crystal  symmetry  system  functional  remark  isotropic hyperfine parameter a for ³³S [MHz]  ³³S anisotropic hf interaction constant b (A$_{parallel}$ = a$_{iso}$ + 2b) [MHz]
wurtzite aluminum nitride  P6$_3$mc  $\mathrm{V_{N}}$-$\mathrm{S_{N}}$ associate, charge +1, spin 1/2, about C1 symmetry, nucleus: S with 4 Al at 2.21 to 2.27 Å, part of the defect, 2.27 Å from the atom with the most spin  PBEsol on HSE06 geometries  the isotropic part lacks core polarization  2.92  0.13
alpha-quartz SiO2  P3221  S on O's site next to Zr on Si's site, charge +1, spin 1/2, about C1 symmetry, nucleus: S with 1 Si at 2.13 Å and 1 Zr at 2.75 Å, part of the defect and with the most spin  HSE06  the isotropic part lacks core polarization  19.1  83.9
diamond-cubic germanium  -  $\mathrm{S_{Ge}}$-$\mathrm{Al_{Ge}}$ associate, at the measured lattice, charge 0, spin 1/2, about C3v symmetry, nucleus: S with 1 Al at 2.41 Å and 3 Ge at 2.51 to 2.52 Å, part of the defect, 2.51 Å from the atom with the most spin  HSE06  the cell is far too small for this state; sensitive to the k-mesh; the isotropic part lacks core polarization  273  4.89